Simulation summary

Task: estimate the optB88-vdW result for the (110) facet of ordered InP0.5As0.5 [I-42d] (6.4-Å-thick slab).
Answer: EA 4.45 eV

Task: estimate the PBE result for Cd4HgTe5 [Imm2] (remark: doubtful: the gap is so narrow that the bands may be inverted).
Answer: hole effective mass (harmonic mean over directions) 0.067 mₑ

Task: estimate the r2SCAN result for the (110) facet of HgBa [Pm-3m] (11.6-Å-thick slab).
Answer: work function 2.55 eV

Task: estimate the PBE result for the (110) facet of LiF (10.1-Å-thick slab).
Answer: valence band maximum below the vacuum level 7.19 eV
When LiF (Fm-3m) is measured, the ionisation energy is 12.3 eV (approximate; called work function, vacuum level to valence band top).

Q: What does r2SCAN give for a silicon-for-arsenic substitution (site 2 of 4) in AlIn5P2As4 [Pm] (1 out of 8)?
A: The calculated largest Eg near the Fermi energy is 0.426 eV and the calculated HOMO-LUMO energy gap ΔEHL is 0.000 eV.

Task: estimate the PBEsol result for MgSnO2 [P21/m].
Answer: unit-cell parameter a 4.979 Å, b-axis length 3.516 Å, c-axis length 7.459 Å, theoretical density 4.571 g/cc, mean nearest-neighbour distance 2.035 Å and conventional-cell β 103.1 degrees

Task: estimate the MACE-MPA-0 (machine-learned potential) result for MgCdZn2O4 [P3m1].
Answer: heat of formation -1.73 eV atom⁻¹

Q: What does PBEsol give for the (11-20) facet of Si3CGe2 [P3m1] (7.3-Å-thick slab)?
A: The mean nearest-neighbour distance is 2.142 Å, the distance between the top and bottom atomic planes of the slab is 6.840 Å and the minimum atomic pair distance r_min is 1.822 Å.

Task: estimate the PBEsol result for CuCo5 [P-62m].
Answer: heat of formation 0.06 eV atom⁻¹

Task: estimate the HSE06@PBE result for a cadmium-for-zinc substitution (site 2 of 3) in ordered Mg0.4Zn0.6O [R3m] (1 out of 9).
Answer: calculated largest Eg near the Fermi energy 2.654 eV and calculated HOMO-LUMO energy gap ΔEHL 2.654 eV
As measured, Mg0.4Zn0.6O (alloy, wurtzite, P63mc) has an optical gap of 4.35 eV (film, 298 K, direct-gap plot, excitonic edge, barrier layer, optical transmittance).

Q: What does LDA give for a neutral aluminum vacancy (site 5 of 5) in Al5GaN6 [Cm] (36-site supercell) (remark: doubtful)?
A: The total magnetic moment per cell is 3.001 μ_B.

Task: estimate the PBEsol result for the (111) surface of K2S [Fm-3m] (4.2 Å film).
Answer: EA 1.20 eV